r²SCAN gives Cu dopant at the coincidence-matched Ru(0001)–Ti(0001) heterointerface (most stable solute site, one solute atom every 1.01 nm², 16:13 match of surface cells, rotated 13.9°, Ti strained 2.2% and 2.2% in-plane) (remark: an idealized interface, with no sites tried inside the Ti) a shortest Cu-Ti distance from the solute of 2.39 Å, a shortest Cu-Ru distance from the solute of 2.52 Å, an on-site moment of the Cu solute by Hirshfeld population analysis of 0.00 μ_B and a volume of the Voronoi polyhedron around the Cu solute of 13.5 Å³.

r²SCAN predicts that Cu at the coincidence interface of Mo(110) with Ti-terminated TiN(111) (most stable site, one solute atom per 0.98 nm², matched at 14:13 surface cells, rotated by 0.8°, TiN strained by 0.2% and -2.7%) (remark: an idealized interface, with no sites tried inside the TiN) has a shortest Cu-Ti distance from the solute of 2.68 Å, a shortest Cu-Mo distance from the solute of 2.68 Å, a shortest Cu-N distance from the solute of 3.50 Å, a QTAIM charge of the Cu solute of -0.63 e, an on-site moment of the Cu solute by Hirshfeld population analysis of 0.00 μ_B and a volume of the Voronoi polyhedron around the Cu solute of 16.0 Å³.